First-principles data

| formula | theory | calculated bandgap [eV] | experimental value |
|---|---|---|---|
| zinc-blende indium antimonide | LDA+SOC | 0.0 | band gap = 0.18 eV (sphalerite, at Γ) |